Simulation summary

ZrIrBi in #216 was studied in r2SCAN+rVV10, where its hole effective mass in the heaviest direction equals 0.55 m0, its separation ΔE between the top valence band and the next lower band at the hole band edge equals 0.00 eV, its smallest splitting between the lowest and next conduction bands near the conduction band minimum equals 2.34 eV, its minimum energy spacing between the highest and second-highest valence bands near the band edge equals 0.00 eV and its average effective mass of the heavier carrier equals 0.55 m0.
Within r2SCAN, marcasite iron disulfide is found to have an enthalpy of formation of -0.52 eV/atom. Experimentally, it has a formation enthalpy of -169.4 kJ/mol (marcasite, 298 K).
LiLuTe2 in R-3m was studied in HSE06, where its computed band gap equals 1.66 eV.
Si3O4NCl in #8 was studied in r2SCAN, where its magnetic moment equals 0.00 Bohr magnetons per atom.
Within r2SCAN, HfO2 in P42/nmc is found to have a density of 10.50 g/cm3 and a cohesive energy (E_coh) of 7.77 eV/atom. Measurements on HfO2 (phase not stated) find a density of 10.108 g/cm³ (X-ray diffraction) and a cohesive energy of 7.98 eV per atom (atomization enthalpy at 298 K, from measured heats, thermochemical cycle).
gallium antimonate in #14 was studied in HSE06, where its computed minimum direct band gap equals 3.16 eV.
Within isotropic Eliashberg theory in PBEsol, LaGaAl in #187 is found to have a superconducting critical temperature T_c from the isotropic Eliashberg equations of 1.0 K.
Within r2SCAN, Sc2GaF9 in #164 (remark: without LO-TO splitting) is found to have a top zone-centre optical mode of 678 cm-1.
Within r2SCAN, sodium hydrosulfide in #160 is found to have an enthalpy of formation of -0.81 eV/atom. Experiment gives NaHS (R-3m) a formation enthalpy of -238.9 kJ/mol (298.15 K).
Sr2AlSbO6 in #87 was studied in HSE06, where its magnetic moment equals 0.00 Bohr magnetons per atom.
AuInSiTe4 in #82 was studied in r2SCAN, where its enthalpy of formation equals -0.21 eV/atom.
Ca2MgPN in #46 was studied in r2SCAN, where its computed minimum direct band gap equals 1.68 eV.
Sr2ZnSiC6 in #187 was studied in r2SCAN, from the optical spectrum, where its intraband plasma frequency equals 3.68 eV.
Within r2SCAN, CaMg5P4 in P-3m1 is found to have a clamped-ion permittivity ε_∞ computed with the r2SCAN functional of 7.42.
Hf2O in #164 was studied in r2SCAN, where its room-temperature resistivity equals 22.1 micro-ohm cm.
MgCoSi in P4/nmm was studied in phonons alone in r2SCAN, at 300 K, where its electron MFP at room temperature from r²SCAN equals 11.6 nm.
indium(I) chloride in #225 was studied in r2SCAN, where its hole effective mass in the heaviest direction equals 0.36 m0, its separation ΔE between the top valence band and the next lower band at the hole band edge equals 3.00 eV, its smallest splitting between the lowest and next conduction bands near the conduction band minimum equals 2.34 eV, its minimum energy spacing between the highest and second-highest valence bands near the band edge equals 2.98 eV and its limited m*_DOS for electrons (r2SCAN) equals 0.80 m0.
Within r2SCAN, K2Ta2O5 in #131 is found to have an average volume per atom of 14.1 Å^3/atom.
Within r2SCAN, Cu2AlRhO4 in #10 is found to have an enthalpy of formation of -1.54 eV/atom.
Within r2SCAN, TbRhIn in P-62m is found to have a density of 9.86 g/cm3, an energy relative to competing phases of 7 meV per atom and a total DOS at the Fermi energy of 0.56 per eV per atom.
Within r2SCAN, ScFe2Ir5 in I4/mmm is found to have a maximum magnetic moment on an individual atom of 3.13 Bohr magnetons, a μ_0M_s of 0.00 T, a modulus of the electron spin polarization P(E_F) of 0.0 % and an energy of the lowest non-ferromagnetic order relative to the ferromagnetic state of -113 meV per magnetic atom.
Within r2SCAN, Ag2BeSiO4 in #21 is found to have an enthalpy of formation of -1.86 eV/atom.
Within DD-r2SCANH with spin-orbit coupling, CaBiS2I in C2/m is found to have a DD-r2SCANH minimum direct gap minus fundamental gap of 0.06 eV.
NaCdSb in #62 was studied in optB86b-vdW, where its average volume per atom equals 26.8 Å^3/atom.